First-principles data

When the reaction cyclo[CH(O)CHCHCH2CHCH]* → cyclo[CH(O)CHCHCHCHCH]* + H* on Ir(100) is calculated with rev-vdW-DF2, the transition-state C–H bond length for the bond being broken is 1.58 angstrom, the imaginary frequency of the transition state (magnitude, rigid slab) is 863 1/cm, the q_Bader(ads) at the TS is -0.54 e and the ZPVE correction to the forward barrier height is -0.20 eV.
We ran rev-vdW-DF2 on the reaction CH3NC(CH3)NCH* → CH2NC(CH3)NCH* + H* on Al/Ru-terminated RuAl(110) and found that its transition-state C–H bond length for the bond being broken is 1.50 angstrom, its imaginary frequency of the transition state (magnitude, rigid slab) is 848 1/cm, its q_Bader(ads) at the TS is -1.30 e and its ZPVE correction to the forward barrier height is -0.17 eV.
When HCHO(ads) → HCO(ads) + H(ads) on Al/Cu-terminated η2-CuAl(001) in the b < c < a axis setting is calculated with rev-vdW-DF2, the transition-state C–H bond length for the bond being broken is 1.98 angstrom, the imaginary frequency of the transition state (magnitude, rigid slab) is 380 1/cm, the q_Bader(ads) at the TS is -1.66 e and the ZPVE correction to the forward barrier height is -0.15 eV.
We ran rev-vdW-DF2 on the reaction MoHCp(CO)3* → MoH(cyclo[CCHCHCHCH])(CO)3* + H* on Mo(110) precovered with 1.7 (Cp) per nm² (1.75 nm² cell) (remark: the barrier may be too high, as the path starts above the reactants' lowest state) and found that its transition-state C–H bond length for the bond being broken is 1.58 angstrom, its imaginary frequency of the transition state (magnitude, rigid slab) is 829 1/cm, its q_Bader(ads) at the TS is -2.80 e and its ZPVE correction to the forward barrier height is -0.16 eV.
When the reaction Ti(CH3CH(CH3)O)4* → Ti(CH3CH(CH2)O)(CH3CH(CH3)O)3* + H* on Si/Ti-terminated Ti5Si3(0001) is calculated with rev-vdW-DF2 (remark: the program warned about an electronic state), the transition-state C–H bond length for the bond being broken is 1.41 angstrom, the imaginary frequency of the transition state (magnitude, rigid slab) is 945 1/cm, the q_Bader(ads) at the TS is -1.16 e and the ZPVE correction to the forward barrier height is -0.19 eV.
We ran rev-vdW-DF2 on cleavage of hydrogen from surface-bound CH3N(CH3)CH2CH2, with CH3N(CH3)CHCH2 and H both staying adsorbed, on Ni2Al3(10-11) terminated by aluminum (remark: the barrier may be too low, as DFT didn't follow the whole path) and found that its transition-state C–H bond length for the bond being broken is 1.77 angstrom, its imaginary frequency of the transition state (magnitude, rigid slab) is 387 1/cm, its q_Bader(ads) at the TS is -0.80 e and its ZPVE correction to the forward barrier height is -0.18 eV.
We ran rev-vdW-DF2 on the reaction Ru(cymene)(chd)* → Ru(cyclo[CH2CHCHCHCHCH])(cymene)* + H* on Ru(10-15) precovered with 5.9 CO per nm² (1.69 nm² cell, chd: 1,3-cyclohexadiene, cymene: p-cymene) (remark: the barrier may be too high, as the path starts above the reactants' lowest state) and found that its transition-state C–H bond length for the bond being broken is 1.42 angstrom, its imaginary frequency of the transition state (magnitude, rigid slab) is 643 1/cm, its q_Bader(ads) at the TS is -0.09 e and its ZPVE correction to the forward barrier height is -0.10 eV.
We ran rev-vdW-DF2 on cleavage of CH3CCH* into CH3CC* + H* on a D0₂₃ ZrAl3(110) slab terminated by Al and found that its transition-state C–H bond length for the bond being broken is 1.58 angstrom, its imaginary frequency of the transition state (magnitude, rigid slab) is 957 1/cm, its q_Bader(ads) at the TS is -2.00 e and its ZPVE correction to the forward barrier height is -0.17 eV.
We ran rev-vdW-DF2 on cyclo[C(CHCH2)CHCHCHCH]* → cyclo[C(CHCH)CHCHCHCH]* + H* on the Ni/Si-terminated NiSi(010) surface (axes b < a < c) and found that its transition-state C–H bond length for the bond being broken is 1.75 angstrom, its imaginary frequency of the transition state (magnitude, rigid slab) is 934 1/cm, its q_Bader(ads) at the TS is -2.14 e and its ZPVE correction to the forward barrier height is -0.19 eV.
When the reaction cyclo[CH2CH2CH2CHCH2CH2CHCH]* → cod* + H* on Al/Cu-terminated θ-CuAl2(101) (cod: 1,5-cyclooctadiene) is calculated with rev-vdW-DF2 (remark: the barrier may be too low, as DFT didn't follow the whole path), the transition-state C–H bond length for the bond being broken is 2.01 angstrom, the imaginary frequency of the transition state (magnitude, rigid slab) is 210 1/cm, the q_Bader(ads) at the TS is -0.82 e and the ZPVE correction to the forward barrier height is -0.18 eV.
When the reaction CH3CH2I* → CH3CHI* + H* on Rh(111) precovered with 9.9 CO per nm² (1.01 nm² cell) is calculated with rev-vdW-DF2, the transition-state C–H bond length for the bond being broken is 1.62 angstrom, the imaginary frequency of the transition state (magnitude, rigid slab) is 790 1/cm, the q_Bader(ads) at the TS is 0.46 e and the ZPVE correction to the forward barrier height is -0.15 eV.